{"formula": "FeIr7", "sg": "Fm-3m", "case": "at 10 GPa", "xc": "HISS", "remark": "not the ground state; without LO-TO splitting", "top optical phonon [cm⁻¹]": 235}
{"formula": "rhombohedral Sn2O3 (ditin trioxide)", "sg": "R-3, No. 148", "case": "-1.2% biaxial strain parallel to (0001)", "xc": "r2SCAN+rVV10", "remark": "without LO-TO splitting", "top optical phonon [cm⁻¹]": 667}
{"formula": "tetragonal AgPtRhNb", "sg": "I-4m2, No. 119", "xc": "SevenNet-0 (machine-learned potential)", "remark": "without LO-TO splitting", "top optical phonon [cm⁻¹]": 166}
{"formula": "TiNb5W2Al4", "sg": "I4mm", "case": "+1.2% shear strain between [110] and [001]", "xc": "MACE-MPA-0 (machine-learned potential)", "remark": "doubtful: the cells may differ in a second way, such as a distortion that only some of them made, so their differences needn't come from the stated change; without LO-TO splitting", "top optical phonon [cm⁻¹]": 310}
{"formula": "monoclinic CaGeSe2", "sg": "Pm, No. 6", "xc": "MACE-MPA-0 (machine-learned potential)", "remark": "without LO-TO splitting", "top optical phonon [cm⁻¹]": 188}
{"formula": "cubic AlPtRuMn", "sg": "F-43m, No. 216", "xc": "HSE06", "remark": "without LO-TO splitting", "top optical phonon [cm⁻¹]": 294}
{"formula": "trigonal AlIn2Sb3", "sg": "P3m1, No. 156", "xc": "PBEsol", "remark": "without LO-TO splitting", "top optical phonon [cm⁻¹]": 306}
{"formula": "orthorhombic RhRu2LuB2", "sg": "Cmmm, No. 65", "xc": "PET-OMat-S (machine-learned potential)", "remark": "without LO-TO splitting", "top optical phonon [cm⁻¹]": 625}